First-principles data

Formula, System, Theory, Length of the new Si-O bond in the product [Å], Length of the new N-H bond in the product [Å]
α-cristobalite SiO2(101) with 4.9 single silanols per nm², "etch step (*NH)2(*O)SiF + H2O(g) → (*NH)(*O)SiF(OH) + *NH2 (H2O breaking the Si-N back bond; NH in place of two of the site's O neighbours), 1.63 nm² cell", r2SCAN+rVV10, 1.62, 1.01